{"compound": "Rb₂WClI₂Br₃", "space_group": "Fmm2, orthorhombic", "system": "uniaxial strain ∥ [100]: -0.5%", "method": "r2SCAN meta-GGA", "largest Rb–ligand distance in the first coordination shell [Å]": 3.884}